Calculated properties

crystal & space group & method & result \\
\hline
SrV(BO3)2 & P-1 & r²SCAN+U & hole effective mass m$_h$* at 14° to the [110] axis 5.3 m0; hole effective mass m$_h$* at 10° to the [011] axis 6.7 m0; hole effective mass m$_h$* at 22° to the [101] axis 28 m0 \\
PdAuGa$_4$ & P4/mmm & r2SCAN & 4d-projected local density of states at the Fermi level per eV per palladium atom 0.16; 5d-projected local density of states at the Fermi level per eV per gold atom 0.089; 4s-projected local density of states at the Fermi level per eV per gallium atom 0.11; 4p-projected local density of states at the Fermi level per eV per gallium atom 0.32 \\
SrAu$_6$Ga & R-3m & r2SCAN & L* value 84; CIELAB a* (+ red, − green) -2; yellowness (b*) 4; chroma C* 4 \\
Li$_2$NiAl$_8$ & P4/mmm & r2SCAN & imaginary part of the dielectric constant due to interband transitions at 3 eV 17; imaginary part of the dielectric constant due to interband transitions at 5 eV 3.9 \\